DFT results

Ca5Sn4O13 (Ruddlesden-Popper), stress-free, space group Cmc21, the ideal Ruddlesden-Popper cell's axes a ≤ b by r2SCAN+rVV10 (remark: not checked against measurements) -> polar displacement parallel to a averaged over tin sites 0.012 Å, mean Sn polar displacement along the b axis 0.012 Å, site-averaged Sn polar displacement δc 0.000 Å, P_ionic from formal oxidation states 6.4 μC/cm²